HSE06 predicts that YInO3 (space group Pnma) (+1.5% shear strain between [001] and [010]) has a computed lowest direct bandgap of 4.293 eV.